DFT results

Formula; Symmetry; Functional; Volume per atom [Å³/atom]
Ge4SeTe3; No. 160; r2SCAN+rVV10; 26.5